Crystal, Symmetry, System, Method, Volume [Å³/atom]
TiCoCu2, P4mm, under biaxial strain of +0.5% in the (001) plane, PBEsol, 12.2